Simulation summary

formula & symmetry & method & result \\
\hline
AgIn(SeO4)2 & C2/m & DFT (r2SCAN) & square root of the per-axis mean-square displacement (MSD) of Ag at 0 K 0.053 Å; square root of the per-axis mean-square displacement (MSD) of In at 0 K 0.038 Å; square root of the per-axis mean-square displacement (MSD) of Se at 0 K 0.038 Å; square root of the per-axis mean-square displacement (MSD) of O at 0 K 0.067 Å \\
Sr4P2Te & Fd-3m & r²SCAN+rVV10 & square root of the per-axis mean-square displacement (MSD) of Sr at 0 K 0.048 Å; square root of the per-axis mean-square displacement (MSD) of P at 0 K 0.057 Å; square root of the per-axis mean-square displacement (MSD) of Te at 0 K 0.047 Å \\
Nb2Te3 & C2/m & r²SCAN+rVV10 & square root of the per-axis mean-square displacement (MSD) of Nb at 0 K 0.038 Å; square root of the per-axis mean-square displacement (MSD) of Te at 0 K 0.036 Å \\
Mn2V3O8 & C2/m & r²SCAN+U & square root of the per-axis mean-square displacement (MSD) of Mn at 0 K 0.045 Å; square root of the per-axis mean-square displacement (MSD) of V at 0 K 0.040 Å; square root of the per-axis mean-square displacement (MSD) of O at 0 K 0.055 Å \\
AgCu2SbSe4 & I-42m & DFT (r2SCAN) & square root of the per-axis mean-square displacement (MSD) of Ag at 0 K 0.055 Å; square root of the per-axis mean-square displacement (MSD) of Cu at 0 K 0.057 Å; square root of the per-axis mean-square displacement (MSD) of Sb at 0 K 0.039 Å; square root of the per-axis mean-square displacement (MSD) of Se at 0 K 0.046 Å \\
NiMn2O6 & P-31m & r²SCAN+U & square root of the per-axis mean-square displacement (MSD) of Ni at 0 K 0.038 Å; square root of the per-axis mean-square displacement (MSD) of Mn at 0 K 0.037 Å; square root of the per-axis mean-square displacement (MSD) of O at 0 K 0.054 Å \\
Zr4NbC5 & I4/mmm & DFT (r2SCAN) & square root of the per-axis mean-square displacement (MSD) of Zr at 0 K 0.030 Å; square root of the per-axis mean-square displacement (MSD) of Nb at 0 K 0.035 Å; square root of the per-axis mean-square displacement (MSD) of C at 0 K 0.052 Å \\
SrMn(SO4)2 & R-3 & r²SCAN+U & square root of the per-axis mean-square displacement (MSD) of Sr at 0 K 0.046 Å; square root of the per-axis mean-square displacement (MSD) of Mn at 0 K 0.046 Å; square root of the per-axis mean-square displacement (MSD) of S at 0 K 0.042 Å; square root of the per-axis mean-square displacement (MSD) of O at 0 K 0.062 Å \\
La3Fe2O10 & C2/m & r²SCAN+U & square root of the per-axis mean-square displacement (MSD) of La at 0 K 0.037 Å; square root of the per-axis mean-square displacement (MSD) of Fe at 0 K 0.038 Å; square root of the per-axis mean-square displacement (MSD) of O at 0 K 0.059 Å \\
TiV2C2 & Immm & DFT (r2SCAN) & square root of the per-axis mean-square displacement (MSD) of Ti at 0 K 0.040 Å; square root of the per-axis mean-square displacement (MSD) of V at 0 K 0.035 Å; square root of the per-axis mean-square displacement (MSD) of C at 0 K 0.049 Å \\
Dy(OH)2Cl & P21/m & r²SCAN+rVV10 & square root of the per-axis mean-square displacement (MSD) of Dy at 0 K 0.033 Å; square root of the per-axis mean-square displacement (MSD) of O at 0 K 0.057 Å; square root of the per-axis mean-square displacement (MSD) of H at 0 K 0.139 Å; square root of the per-axis mean-square displacement (MSD) of Cl at 0 K 0.057 Å \\
CrSnRuO6 & P42nm & r²SCAN+U & square root of the per-axis mean-square displacement (MSD) of Cr at 0 K 0.036 Å; square root of the per-axis mean-square displacement (MSD) of Sn at 0 K 0.030 Å; square root of the per-axis mean-square displacement (MSD) of Ru at 0 K 0.029 Å; square root of the per-axis mean-square displacement (MSD) of O at 0 K 0.053 Å \\
LaAuO3 & Pbcm & DFT (r2SCAN) & square root of the per-axis mean-square displacement (MSD) of La at 0 K 0.033 Å; square root of the per-axis mean-square displacement (MSD) of Au at 0 K 0.029 Å; square root of the per-axis mean-square displacement (MSD) of O at 0 K 0.056 Å \\
CsAuS3 & C2/c & r²SCAN+rVV10 & square root of the per-axis mean-square displacement (MSD) of Cs at 0 K 0.053 Å; square root of the per-axis mean-square displacement (MSD) of Au at 0 K 0.043 Å; square root of the per-axis mean-square displacement (MSD) of S at 0 K 0.062 Å \\
Ba2FeNbO6 & P63/mmc & r²SCAN+U & square root of the per-axis mean-square displacement (MSD) of Ba at 0 K 0.036 Å; square root of the per-axis mean-square displacement (MSD) of Fe at 0 K 0.040 Å; square root of the per-axis mean-square displacement (MSD) of Nb at 0 K 0.031 Å; square root of the per-axis mean-square displacement (MSD) of O at 0 K 0.059 Å \\
hexagonal antiperovskite Ba3SbN & P63/mmc & r²SCAN+rVV10 & square root of the per-axis mean-square displacement (MSD) of Ba at 0 K 0.044 Å; square root of the per-axis mean-square displacement (MSD) of Sb at 0 K 0.045 Å; square root of the per-axis mean-square displacement (MSD) of N at 0 K 0.067 Å \\
CuTi2O5 & C2/c & DFT (r2SCAN) & square root of the per-axis mean-square displacement (MSD) of Cu at 0 K 0.041 Å; square root of the per-axis mean-square displacement (MSD) of Ti at 0 K 0.040 Å; square root of the per-axis mean-square displacement (MSD) of O at 0 K 0.056 Å \\
YRuSi & Pnma & DFT (r2SCAN) & square root of the per-axis mean-square displacement (MSD) of Y at 0 K 0.038 Å; square root of the per-axis mean-square displacement (MSD) of Ru at 0 K 0.035 Å; square root of the per-axis mean-square displacement (MSD) of Si at 0 K 0.048 Å \\
KAl(CO3)(OH)2 & Cmcm & DFT (r2SCAN) & square root of the per-axis mean-square displacement (MSD) of K at 0 K 0.063 Å; square root of the per-axis mean-square displacement (MSD) of Al at 0 K 0.048 Å; square root of the per-axis mean-square displacement (MSD) of H at 0 K 0.128 Å; square root of the per-axis mean-square displacement (MSD) of C at 0 K 0.054 Å; square root of the per-axis mean-square displacement (MSD) of O at 0 K 0.062 Å \\
neodymium tetraboride & P4/mbm & DFT (r2SCAN) & square root of the per-axis mean-square displacement (MSD) of Nd at 0 K 0.030 Å; square root of the per-axis mean-square displacement (MSD) of B at 0 K 0.053 Å \\
BaNiGe & Pnma & DFT (r2SCAN) & square root of the per-axis mean-square displacement (MSD) of Ba at 0 K 0.043 Å; square root of the per-axis mean-square displacement (MSD) of Ni at 0 K 0.046 Å; square root of the per-axis mean-square displacement (MSD) of Ge at 0 K 0.046 Å \\
BaNd2PdO5 & P4/mbm & DFT (r2SCAN) & square root of the per-axis mean-square displacement (MSD) of Ba at 0 K 0.039 Å; square root of the per-axis mean-square displacement (MSD) of Nd at 0 K 0.031 Å; square root of the per-axis mean-square displacement (MSD) of Pd at 0 K 0.032 Å; square root of the per-axis mean-square displacement (MSD) of O at 0 K 0.061 Å \\
monoclinic gallium oxide & - & DFT (r2SCAN) & square root of the per-axis mean-square displacement (MSD) of Ga at 0 K 0.036 Å; square root of the per-axis mean-square displacement (MSD) of O at 0 K 0.052 Å \\
K4Be3O5 & C2/c & DFT (r2SCAN) & square root of the per-axis mean-square displacement (MSD) of K at 0 K 0.061 Å; square root of the per-axis mean-square displacement (MSD) of Be at 0 K 0.063 Å; square root of the per-axis mean-square displacement (MSD) of O at 0 K 0.067 Å \\